{"compound": "RuH2(PF3)4* → RuH(PF3)4* + H* on RuAl(100), Al-terminated, 4.3 C2H5 nm⁻² precoverage", "system": "1.61 nm² cell", "method": "RPBE//rev-vdW-DF2", "remark": "an adsorbed state may be short-lived; only a state on top of the layer, and a chemisorbed one may have been missed; the program warned about an electronic state; the reactant is unbound in this method, so this means little", "activation barrier relative to the adsorbed reactant [eV]": 3.01}
{"compound": "BHN(C(CH3)(NCH3))(CH3)* + H* formation from BH2N(C(CH3)(NCH3))(CH3)* on a (111)-oriented Ni surface", "method": "RPBE//rev-vdW-DF2", "remark": "a lower, chelated state may have been missed", "activation barrier relative to the adsorbed reactant [eV]": 0.00}
{"compound": "the reaction SiH3CH3* → CH3* + SiH3* on Si-terminated TaSi2(10-12) precovered with 7.9 Br per nm²", "system": "1.53 nm² cell", "method": "RPBE//rev-vdW-DF2", "remark": "the surface itself rearranges; an adsorbed state may be short-lived; the layer has a lower arrangement that the search missed; the layer rearranges into a higher form than its reference, and a lower one may exist; may include a further rebuilding of the surface; the reactant is unbound in this method, so this means little", "activation barrier relative to the adsorbed reactant [eV]": 4.92}
{"compound": "dissociation of adsorbed HfNI into adsorbed HfI and N on Hf/N-terminated HfN(100)", "method": "rev-vdW-DF2", "remark": "this method missed its lab check", "activation barrier relative to the adsorbed reactant [eV]": 3.52}
{"compound": "dissociation of adsorbed Ru(acac)3 into adsorbed Ru(CH3C(O)CHC(CH2)O)(acac)2 and adsorbed H on Ru(10-11)", "system": "acac: acetylacetonate", "method": "optB88-vdW//rev-vdW-DF2", "remark": "the same calculation in rev-vdW-DF2 missed its lab check; close to its periodic image, so may depend on the cell's size", "activation barrier relative to the adsorbed reactant [eV]": 0.11}
{"compound": "the reaction CH3CH2OH* → CH3CH2O* + H* on Mo(110) precovered with 10.7 CO per nm²", "system": "1.12 nm² cell", "method": "optB88-vdW//rev-vdW-DF2", "remark": "the same calculation in rev-vdW-DF2 missed its lab check on clean surfaces' barriers", "activation barrier relative to the adsorbed reactant [eV]": 0.50, "reverse barrier referenced to the products adsorbed separately [eV]": 1.50, "ΔE_TS relative to the clean surface (gas-phase reference for both) [eV]": 0.74}
{"compound": "decomposition of surface-bound HCHO to surface-bound HCO and H on Rh(111) with 11.9 coadsorbed F atoms per nm²", "system": "1.01 nm² cell", "method": "RPBE//rev-vdW-DF2", "remark": "the barrier may be too high, as the path starts above the reactants' lowest state; only an estimate, as no saddle converged", "activation barrier relative to the adsorbed reactant [eV]": 1.62, "ΔE_TS relative to the clean surface (gas-phase reference for both) [eV]": 1.47}
{"compound": "decomposition of surface-bound CF3CHO to surface-bound CF3CO and H on Ir(111) with 2.9 coadsorbed I atoms per nm²", "system": "1.03 nm² cell", "method": "optB88-vdW//rev-vdW-DF2", "remark": "the same calculation in rev-vdW-DF2 missed its lab check on clean surfaces' barriers; only an estimate, as no saddle converged", "activation barrier relative to the adsorbed reactant [eV]": 0.19, "reverse barrier referenced to the products adsorbed separately [eV]": 0.63}
{"compound": "reaction Zr(N(CH3)2)3(Cp)* → Zr(N(CH3)2)3* + (Cp)* on Si-terminated ZrSi2(021) (axes c < a < b)", "method": "r²SCAN+rVV10//rev-vdW-DF2", "remark": "the same calculation in rev-vdW-DF2 missed its lab check; the path may rise further; only an estimate, as no saddle converged", "activation barrier relative to the adsorbed reactant [eV]": 1.08, "energy of the activated complex relative to the reactant in the gas phase [eV]": -0.44}
{"compound": "W(CH3)6* dissociation to W(CH2)(CH3)5* + H* on the (112) face of Si-terminated tetragonal WSi2 carrying 3.2 N(CH3)2 per nm²", "system": "1.24 nm² cell", "method": "rev-vdW-DF2", "remark": "this method missed its lab check on clean surfaces' barriers", "activation barrier relative to the adsorbed reactant [eV]": 1.39, "energy of the activated complex relative to the reactant in the gas phase [eV]": 0.79}
{"compound": "F transfer from adsorbed SiH2F2 to the Ni/Si-terminated NiSi(010) surface (unit cell with b < a < c) to give SiH2F* and F*", "method": "optB88-vdW//rev-vdW-DF2", "remark": "the same calculation in rev-vdW-DF2 missed its lab check", "activation barrier relative to the adsorbed reactant [eV]": 0.79, "energy of the activated complex relative to the reactant in the gas phase [eV]": 0.07}
{"compound": "reaction Cu(iPr-amd)* → Cu(CH3CH(CH2)NC(CH3)NCH(CH3)CH3)* + H* on Al-terminated θ-CuAl2(001) precovered with 1.1 iPr-amd per nm²", "system": "1.83 nm² cell, iPr-amd: N,N'-diisopropylacetamidinate", "method": "RPBE//rev-vdW-DF2", "activation barrier relative to the adsorbed reactant [eV]": 1.65, "energy of the activated complex relative to the reactant in the gas phase [eV]": -0.53, "ΔE_TS relative to the clean surface (gas-phase reference for both) [eV]": 0.75}
{"compound": "reaction Co(acac)* → Co(CH3C(O)CC(CH3)O)* + H* on Co/Si-terminated CoSi2(110)", "system": "acac: acetylacetonate", "method": "RPBE//rev-vdW-DF2", "remark": "the surface itself rearranges; DFT didn't follow the whole path", "activation barrier relative to the adsorbed reactant [eV]": 0.53}
{"compound": "dissociation of adsorbed SiF2CH3 into SiFCH3* and F* on Si-terminated Mo5Si3(110)", "method": "rev-vdW-DF2", "remark": "this method missed its lab check", "activation barrier relative to the adsorbed reactant [eV]": 0.48}
{"compound": "reaction Al(iPr-amd)(C2H5)* → Al(iPr-amd)* + C2H5* on Al/Cu-terminated η2-CuAl(001) (axes b < c < a)", "system": "iPr-amd: N,N'-diisopropylacetamidinate", "method": "rev-vdW-DF2", "remark": "this method missed its lab check", "activation barrier relative to the adsorbed reactant [eV]": 1.10}
{"compound": "the reaction HCl* → Cl* + H* on Si-terminated PtSi(011) (axes b < a < c) precovered with 6.3 Cl per nm²", "system": "1.58 nm² cell", "method": "RPBE//rev-vdW-DF2", "remark": "the surface itself rearranges", "activation barrier relative to the adsorbed reactant [eV]": 1.32, "energy of the activated complex relative to the reactant in the gas phase [eV]": 1.34, "ΔE_TS relative to the clean surface (gas-phase reference for both) [eV]": 1.14}
{"compound": "cleavage of EtCp from Al(N(CH3)2)2(EtCp)*, giving adsorbed Al(N(CH3)2)2* and EtCp*, on Al/Ir-terminated IrAl(110)", "method": "r²SCAN+rVV10//rev-vdW-DF2", "remark": "the same calculation in rev-vdW-DF2 missed its lab check; an adsorbate's ring lies on the surface, and has nearly left its metal", "activation barrier relative to the adsorbed reactant [eV]": 0.81}
{"compound": "the reaction Sc(CH3NCH2)* → Sc* + CH3NCH2* on Sc/Si-terminated ScSi(010) (axes c < a < b)", "method": "RPBE//rev-vdW-DF2", "activation barrier relative to the adsorbed reactant [eV]": 1.75}
{"compound": "the reaction NiCp(NO)* → Ni(NO)* + (Cp)* on Ni-terminated δ-Ni2Si(100) (axes b < a < c)", "method": "optB88-vdW//rev-vdW-DF2", "remark": "the same calculation in rev-vdW-DF2 missed its lab check; an adsorbate's ring lies on the surface, and has nearly left its metal", "activation barrier relative to the adsorbed reactant [eV]": 1.05}
{"compound": "reaction TiCpCl3* → TiCl3* + (Cp)* on Al-terminated γ-TiAl(110) precovered with 19.0 Ti per nm²", "system": "1.37 nm² cell", "method": "r²SCAN+rVV10//rev-vdW-DF2", "remark": "the same calculation in rev-vdW-DF2 missed its lab check on clean surfaces' barriers; the surface itself rearranges; the layer rearranges into a lower form than its reference; an adsorbed state may be short-lived; it may split as it lands; the barrier may be far too high, as the path may not begin at the reactant's lowest pose; the path may rise further; only an estimate, as no saddle converged; the slab's lower magnetic state isn't used", "activation barrier relative to the adsorbed reactant [eV]": 0.79}
{"compound": "reaction Ta((CH3)3CN)(HN(CH3)2)N* → Ta((CH3)3CN)N* + HN(CH3)2* on N-terminated ε-TaN(10-11)", "method": "r²SCAN+rVV10//rev-vdW-DF2", "remark": "the same calculation in rev-vdW-DF2 missed its lab check; the barrier may be far too high, as the path may not begin at the reactant's lowest pose; the saddle is mainly another motion than the bond's breaking", "activation barrier relative to the adsorbed reactant [eV]": 1.35}
{"compound": "elementary step SiHCl3* → SiCl3* + H* on the Si termination of Mo3Si(110) at 16.3 nm⁻² O precoverage", "system": "1.35 nm² cell", "method": "optB88-vdW//rev-vdW-DF2", "remark": "the same calculation in rev-vdW-DF2 missed its lab check on clean surfaces' barriers; the surface itself rearranges; the layer rearranges into a lower form than its reference; counts from the reactant's rearranged layer; the top may be too high, as its layer is in a higher form than the reactant's; the search may have missed a lower arrangement of the layer; may include a further rebuilding of the surface; only an estimate, as no saddle converged", "activation barrier relative to the adsorbed reactant [eV]": 1.14}
{"compound": "elementary step N(CH3)2* → CH3NCH2* + H* on the Al termination of Al3Ti(110) at 11.4 nm⁻² C precoverage", "system": "1.4 nm² cell", "method": "r²SCAN+rVV10//rev-vdW-DF2", "remark": "the same calculation in rev-vdW-DF2 missed its lab check on clean surfaces' barriers; the surface itself rearranges; an adsorbed state may be short-lived; the barrier may be too high, as the path starts above the reactants' lowest state; may include a further rebuilding of the surface", "activation barrier relative to the adsorbed reactant [eV]": 1.33}
{"compound": "reaction Ni(tmeda)(C2H5)Cl* → Ni(tmeda)Cl* + C2H5* on Al-terminated Ni2Al3(10-11)", "system": "tmeda: tetramethylethylenediamine", "method": "r²SCAN+rVV10//rev-vdW-DF2", "remark": "the same calculation in rev-vdW-DF2 missed its lab check; a bond is so stretched that an adsorbate may be little more than its pieces; a pose with a barely broken bond is lower", "activation barrier relative to the adsorbed reactant [eV]": 0.37}